Computed values

vdW-DF-cx gives Hg₃Te₂F₂ [I2₁3] a calculated smallest direct gap of 1.584 eV.
PET-OMat-S (machine-learned potential) gives AlPdSrBa [R3m] (remark: without LO-TO splitting) a top optical phonon of 250 cm⁻¹.
TASK gives Si₂CGe [I4̄2d] (-0.75% biaxial strain in the (001) plane) a calculated band gap of 1.02 eV.
DD-RSH-CAM gives Al₂AgCuC₂O₂Cl₈ [P1] (-0.75% uniaxial strain along [010]) a calculated smallest direct gap of 8.381 eV.
HSE06 hybrid DFT gives CuSr₂O₂F₂ [I4/mmm] a volume of 14.2 Å³ per atom.
GGA-PBEsol predicts that AgLiTe [P6̄m2] has an energy of formation of -0.33 eV per atom.
HISS gives strontium thioaluminate [I422] (on the lattice of BaAl2S4) (remark: without LO-TO splitting) a top optical phonon of 525 cm⁻¹.
GGA-PBEsol gives Zn₄SnSe₅ [I4̄m2] (remark: doubtful) a mean electronic relative permittivity of 8.618 and a long-wavelength refractive index (mean over directions) of 2.936.
PET-OMat-S (machine-learned potential) gives PbSi8C [R3m] (remark: without LO-TO splitting) a top optical phonon of 721 cm⁻¹.
r2SCAN meta-GGA gives Cu3AlS4 [I-42m] (+0.75% uniaxial strain along [001]) a lattice constant a of 5.191 Å, a lattice constant c of 10.64 Å, a density of 4.006 g/cm³, a mean distance to the nearest neighbour of 2.266 Å, a shortest distance from Al to its first shell of neighbours of 2.267 Å and a longest distance from Al to its first shell of neighbours of 2.267 Å.
HSE06 hybrid DFT predicts that Al₂V₃Nb₃ [I4mm] has a density of states within about 0.4 eV of the Fermi level of 0.508 states/eV per atom, a highest zone-centre vibration of the computed cell of 344.0 cm⁻¹ and an energy of mixing from V3Al and Nb3Al in the P4/mmm structure of 36.38 meV/atom.
r2SCAN+D3(BJ) predicts that PGaSO₆ [P312] has a hole mass (harmonic mean over directions) of 0.464 m_e.